I-42m Cu2ZnGeSe4(101) on I-42d CuInS2(101) by r2SCAN+rVV10 with HSE06 band edges → valence offset (film less substrate) 0.535 eV, conduction offset (film less substrate) 0.142 eV